Calculations on the reaction Mo(PhEt)2* → Mo(cyclo[C(CHCH3)CHCHCHCHCH])(PhEt)* + H* on Mo(110) precovered with 4.6 NH per nm² (1.75 nm² cell, PhEt: ethylbenzene) with harmonic transition-state theory on optB88-vdW//rev-vdW-DF2 (remark: the same calculation in rev-vdW-DF2 missed its lab check on clean surfaces' barriers; any barrier to entering the layer is left out; may be too fast, as any rise to the separated fragments isn't counted) yield a log10 of the reactive sticking coefficient at 300 °C, neglecting site blocking by the layer of 0.0.

Calculations on the elementary step N₂H₄* → NH₂NH* + H* on O-covered Ru(0001) with 11.8 preadsorbed O atoms per nm² (lateral cell area: 1.02 nm²) with harmonic transition-state theory on RPBE//rev-vdW-DF2 (remark: any barrier to entering the layer is left out) yield a log10 of the reactive sticking coefficient at 300 °C, neglecting site blocking by the layer of -11.0.